r2SCAN+rVV10 predicts that C26H18Mn4N20O10 in P-1 has a states at the Fermi level of 0.12 per eV per atom.